Compound  Space group  Case  Method  Remark  Result
bromellite (BeO)  -  B_Be, net magnetization 1 μB (q = -2), 0 μB (q = -3), metastable geometry for q = -2  DD-r2SCAN  one charge is never the lowest (negative U)  (2-/3-) triple acceptor level above the valence band 9.27 eV; (2-/3-) triple acceptor level below the conduction band 2.45 eV
4H-SiC  P63mc, No. 186  Cl_C-N_C, charge-state-specific ground-state geometry  DD-r2SCAN  not checked against measurements  (2+/+) double donor level above the valence band 2.32 eV; shift per unit pressure of the (+2/+1) defect level measured from the valence band edge, ET − EV 5 meV/GPa; pressure coefficient of the (+2/+1) transition level relative to the conduction band, as depth below the CBM -2 meV/GPa
CuAu-type InGaAs2  -  Re_Ga, atomically ordered alloy, global-minimum geometry for each charge state q  HSE06  not checked against measurements  (+/0) donor level above the valence band 0.43 eV; shift per unit pressure of the (+1/0) defect level measured from the valence band edge, ET − EV -15 meV/GPa; pressure coefficient of the (+1/0) transition level relative to the conduction band, as depth below the CBM 119 meV/GPa
Si  -  C_Si-N_Si, net magnetization 1 μB (q = 0), 0 μB (q = -1)  HISS  this method missed its lab check  (0/-) acceptor level above the valence band 0.83 eV; (0/-) acceptor level below the conduction band 0.59 eV
In substituting for S in free-standing monolayer 1T-HfS2  -  -  HSE06  such values missed their lab check  (2+/+) double donor level above the valence band 1.26 eV; (2+/+) double donor level below the conduction band 0.92 eV; (+2/+1) charge transition level relative to the vacuum level -5.79 eV
S3 Se1 Zn4  P-43m, No. 215  Ge_S, atomically ordered alloy  r2SCAN with HSE06 band edges  an unsure finite-size correction; the host's gap may be too narrow  (4+/+) transition level above the valence band 0.39 eV; (4+/+) transition level below the conduction band 2.65 eV
Mg1 O2 Zn1  Pmc21, No. 26  Ag_Mg, atomically ordered alloy  G0W0 from r2SCAN + r2SCAN relaxation energies  less sure for a partly filled d or f shell; the host's gap may be too narrow; not converged with the cell's size; not checked against measurements  (0/-) acceptor level above the valence band 2.10 eV
low quartz (SiO2)  -  Al_Si-K_i, charge-state-specific ground-state geometry  r2SCAN  one charge would lose its carrier to a band; not checked against measurements  (+/0) donor level above the valence band -0.03 eV